First-principles data

In-adatom-stabilized clean InN(0001)-(2×2) surface, reaction Si2H6(g) → SiH3* + SiH3* (dissociative adsorption; SiH3 goes to the In adatom and SiH3 to the In rest atom) at an adatom and the nearest rest atom (bare In and bare In), 1.30 nm² cell | r2SCAN+rVV10 (remark: its electronic state is in doubt) | d(Si–In) in the product (shorter of the two new bonds) 2.58 angstrom | bond length d_Si–In in the reaction product (longer of two new bonds) 2.62 angstrom